Computed values

W3Au in Fm-3m by DFT (PBEsol) (remark: doubtful: the cell and its end members may not have kept one structure) -> energy of mixing from W and Au in the Im-3m structure 542.3 meV/atom
AlGa₂ScN₄ in No. 6 by DFT (PBEsol) -> formation energy -1.08 eV/atom
In₄Y₂O₉ in No. 8 by r2SCAN meta-GGA -> mean electron effective mass 0.26 m_e
AlGa₂MgCa in No. 119, (100)-oriented surface, film 4.2 angstroms in thickness by r2SCAN meta-GGA (remark: doubtful) -> work function 3.33 eV